First-principles data

At the r²SCAN+rVV10 with HSE06 band edges level, a Fm-3m copper (100) contact on Fm-3m calcium oxide (100) (remark: this method failed a lab check: a barrier's change between two metals on one substrate) shows a barrier height ΦBn of 2.49 eV and a barrier height ΦBp of 2.82 eV.